{"formula": "Sc4GeO8(100) surface", "sg": "No. 12", "case": "film thickness 15.1 Å", "xc": "HSE06 hybrid DFT", "electron affinity χ [eV]": 4.29}
{"formula": "ScBr3", "case": "substitutional Se on the Br site (SeBr) in a sheet, 4.17% Se doping", "xc": "r2SCAN meta-GGA", "electron affinity χ [eV]": 5.99}
{"formula": "In2SSeTe", "case": "sheet", "xc": "HSE06 hybrid DFT", "remark": "doubtful", "electron affinity χ [eV]": 5.41}
{"formula": "Hf4TiSSe9", "sg": "Cm", "case": "sheet, 2 layers", "xc": "vdW-DF3-opt1", "electron affinity χ [eV]": 5.48}